Compound  Case  Method  Bond length B-O (at the defect) [Å]  Net spin moment [μB]
MgO  B$_\text{Mg}$-Sc$_\text{Mg}$ complex, charge state -1, Cs symmetry  r²SCAN  1.381  1